According to PBE+U, Cs<sub>2</sub>MnCoF<sub>6</sub> (No. 123) has a unit-cell edge length a of 4.347 Å and a c-axis lattice parameter of 8.666 Å.

According to r²SCAN, CsCu<sub>3</sub>S<sub>2</sub> (No. 164) has a unit-cell edge length a of 5.317 Å, a c-axis lattice parameter of 6.693 Å, a mass density of 3.929 g cm⁻³ and a nearest-neighbor distance averaged over all atoms of 2.396 Å.

At the GGA-PBEsol level, MgO (Fm-3m) (at 20 GPa) shows a unit-cell edge length a of 4.071 Å, a mass density of 3.968 g cm⁻³, a nearest-neighbor distance averaged over all atoms of 2.035 Å, a smallest first-neighbour distance of magnesium of 2.035 Å, a distance from Mg to its farthest first-shell neighbor of 2.035 Å and a change in cell volume of -9.575 %. In the lab, MgO (fcc, Fm-3m) at ambient pressure shows a = 4.2 Å. In the lab, MgO (periclase, Fm-3m) at ambient pressure shows a density of 3.6 g/cm³ (specific gravity).

According to GGA-PBEsol, Zn<sub>6</sub>S<sub>5</sub>Se (No. 115) (+4.5% uniaxial deformation along [110]) has a unit-cell edge length a of 3.879 Å, a c-axis lattice parameter of 15.93 Å, a mass density of 4.384 g cm⁻³, a nearest-neighbor distance averaged over all atoms of 2.343 Å, a smallest first-neighbour distance of sulfur of 2.336 Å and a distance from S to its farthest first-shell neighbor of 2.337 Å.

At the GGA-PBE level, MgMnTe2 (P-4m2) shows a unit-cell edge length a of 4.519 Å, a c-axis lattice parameter of 6.395 Å, a mass density of 4.252 g cm⁻³ and a nearest-neighbor distance averaged over all atoms of 2.747 Å.

At the GGA-PBE level, ordered Mg<sub>0.25</sub>Zn<sub>0.75</sub>O (No. 38) shows a unit-cell edge length a of 3.295 Å, a length of lattice vector b of 7.928 Å, a c-axis lattice parameter of 7.903 Å, a mass density of 4.576 g cm⁻³, a nearest-neighbor distance averaged over all atoms of 1.970 Å and a smallest first-neighbour distance of oxygen of 1.962 Å.

According to GGA-PBEsol, NbSi3C2Ge2 (P3m1) (at 2 GPa) has a unit-cell edge length a of 3.028 Å, a c-axis lattice parameter of 28.49 Å, a mass density of 5.087 g cm⁻³, a nearest-neighbor distance averaged over all atoms of 2.126 Å, a smallest first-neighbour distance of silicon of 1.830 Å and a change in cell volume of -1.448 %.

According to GGA-PBEsol, Ru<sub>2</sub>Cu<sub>3</sub> (No. 166) (under biaxial strain of -1% in the (0001) plane) has a unit-cell edge length a of 2.600 Å, a c-axis lattice parameter of 31.51 Å, a mass density of 10.61 g cm⁻³, a nearest-neighbor distance averaged over all atoms of 2.537 Å, a smallest first-neighbour distance of ruthenium of 2.571 Å and a distance from Ru to its farthest first-shell neighbor of 2.655 Å.